DFT-r2SCAN gives SrY4Se5 (space group C2/m) a minimum distance between any two atoms of 2.807 angstrom.
DFT-r2SCAN gives Ti2WCu4Al (space group P21/m) a minimum distance between any two atoms of 2.498 angstrom.
DFT-PBEsol gives Fe3Pt2Ni (space group C2/m) a minimum distance between any two atoms of 2.530 angstrom.
DFT-r2SCAN predicts that α-AgVO<sub>3</sub> has a minimum distance between any two atoms of 1.662 angstrom.
DFT-HSE06 gives CuAlSSe (space group Cc) a minimum distance between any two atoms of 2.272 angstrom.
DFT-r2SCAN gives Ag5Zn2Ga4 (space group C2/m) a minimum distance between any two atoms of 2.676 angstrom.
DFT-r2SCAN predicts that SrLaGa<sub>2</sub> (space group P2<sub>1</sub>/m, No. 11) has a minimum distance between any two atoms of 2.665 angstrom.
DFT-HSE06 gives Ba<sub>2</sub>ZnAsSb (space group P2<sub>1</sub>/m, No. 11) a minimum distance between any two atoms of 2.378 angstrom.
DFT-r2SCAN gives Hf<sub>4</sub>ZrC<sub>2</sub>N<sub>3</sub> (space group C2/m, No. 12) a minimum distance between any two atoms of 2.238 angstrom.
DFT-r2SCAN predicts that CaPtGe (space group P2<sub>1</sub>/c, No. 14) has a minimum distance between any two atoms of 2.417 angstrom.
DFT-HSE06 gives MgY<sub>2</sub>F<sub>8</sub> (space group C2/m, No. 12) a minimum distance between any two atoms of 1.898 angstrom.
DFT-HSE06 gives MgSnPAs (space group Cc, No. 9) a minimum distance between any two atoms of 2.520 angstrom.